DFT results

- rutile niobium dioxide (P4_2/mnm): DFT-PBE crystallographic density Dx 5.770 g/cm^3, average nearest-neighbor distance 2.031 angstrom, a 4.963 angstrom, length of lattice vector c 2.919 angstrom, average of the 6 shortest interatomic distances from the Nb site 2.062 angstrom [experiment: density = 5.9 g/cm³ (rutile type), a = 4.84, c = 2.99 Å (rutile type, powder)]
- sodium gallate (NaGaO2) (R-3m): DFT-PBEsol crystallographic density Dx 5.010 g/cm^3, average nearest-neighbor distance 2.109 angstrom, a 2.990 angstrom, length of lattice vector c 16.02 angstrom, average of the 4 shortest interatomic distances from the Ga site 2.025 angstrom [experiment: NaGaO2 (β-NaFeO2 type, Pna21): density = 3.91 g/cm³]
- GaAlP2 (Ima2): DFT-PBE crystallographic density Dx 3.157 g/cm^3, average nearest-neighbor distance 2.382 angstrom, a 7.786 angstrom, lattice constant b 7.785 angstrom, length of lattice vector c 11.01 angstrom
- copper aluminum oxide (CuAlO2) (R3m): DFT-PBE crystallographic density Dx 4.427 g/cm^3, average nearest-neighbor distance 1.837 angstrom, a 3.128 angstrom, length of lattice vector c 16.27 angstrom, average of the 4 shortest interatomic distances from the Al site 1.838 angstrom [experiment: CuAlO2 (rhombohedral, R-3m): density = 5.104 g/cm³ (X-ray)]